Calculated properties

1. C4Nb6Rh (Cmcm): DFT-r2SCAN atomic volume 13.0 Å3/atom